Calculated properties

- tavorite-type FeSO$_4$F (C2/c), substitutional titanium impurity at the iron site, 1 in 4: HSE (remark: not the ground state) calculated max. energy gap near E$_F$ 2.796 eV, calculated electronic gap between occupied and empty levels 0.107 eV, net μ$_{spin}$ per cell 14 Bohr magnetons, highest spin magnetic moment among all atomic sites 4.095 Bohr magnetons
- Ga$_2$AlBN$_4$ (P$\bar{4}$2m), substitutional silicon impurity at the boron site, 1 in 4: HSE calculated max. energy gap near E$_F$ 4.082 eV, calculated electronic gap between occupied and empty levels 0.000 eV